DFT results

Compound & Case & Theory & Remark & Result \\
\hline
gaseous Mo(CH3O)Br3 & - & ωB97M-V//ωB97X-D3(BJ) & the singlet is spin-contaminated, so the true gap may be twice this & ΔE(triplet → singlet) 34.2 kJ mol⁻¹ \\
gaseous Ni(tmeda)(C2H5)Cl & tmeda: tetramethylethylenediamine & ωB97M-V//ωB97X-D3(BJ) & a ground state's spin is unsure & ΔE(triplet → singlet) 5.0 kJ mol⁻¹ \\
gaseous Ru(NH2NH)Cl3 & - & r2SCAN-D4//ωB97X-D3(BJ) & - & ΔE(triplet → singlet) 26.0 kJ mol⁻¹; energy of the quintet relative to the triplet 46.4 kJ/mol \\
gaseous RhOCl(PF3)2 & - & PBE0-D3(BJ)//ωB97X-D3(BJ) & the singlet is spin-contaminated, so the true gap may be twice this; a species has a lower, rearranged form & ΔE(triplet → singlet) 28.0 kJ mol⁻¹ \\
gaseous Rh(CH3C(O)O)Cl2 & - & PBE0-D3(BJ)//ωB97X-D3(BJ) & - & ΔE(triplet → singlet) 26.8 kJ mol⁻¹ \\